Computed values

intermediate of the gas-phase ligand exchange Nb((CH3)3CN)(N(CH3)2)3 + Al(CH3)2Cl → Nb((CH3)3CN)(N(CH3)2)2Cl + Al(N(CH3)2)(CH3)2, spin singlet, original and newly formed bonds coexisting
functional: ωB97X-D3(BJ)
r(Nb–N) of the scissile bond: 2.24 Å
Mayer bond order for the niobium–nitrogen bond that undergoes cleavage in the reaction: 0.49
r(Al–Cl) of the scissile bond: 2.25 Å
Mayer bond order for the aluminum–chlorine bond that undergoes cleavage in the reaction: 0.69
separation of the niobium and chlorine atoms between which the reaction forms a bond: 2.70 Å
Nb-Cl Mayer bond order (bond formed by the reaction): 0.49